When the band of the antisymmetric Si-O stretch of O bonded to two Si and Y (one mode per cell) at the reacting site before the step Y-O-H* + HfCl4 → Y-O-HfCl3* + HCl (earlier: YCp3 binds at O-H and loses Cp as CpH, then H2O replaces the grafted group's Cp with OH, releasing CpH (twice)) on alpha-cristobalite SiO$_2$ (101) surface carrying 4.9 × 10¹⁴ single silanols/cm² (1.6 nm² supercell) is calculated with PBEsol (remark: such values missed their lab check in r2SCAN+rVV10; one OH had gained or lost an atom beforehand, which the equation doesn't show), the harmonic frequency is 1031 cm⁻¹.